Simulation summary

Co substituting for Cu at the coincidence interface of Al-terminated θ-CuAl2(001) with Ta-terminated WC-type TaN(0001), solute on the most compressed Cu site, one per 1.08 nm², 3:15 cell match, 15° rotation, TaN strain 0.1% and -3.7% by r2SCAN meta-GGA (remark: not checked against measurements; an idealized interface, with no sites tried inside the TaN) => segregation energy E_seg (zero: solute substituting in bulk CuAl2, negative: bound) 0.14 eV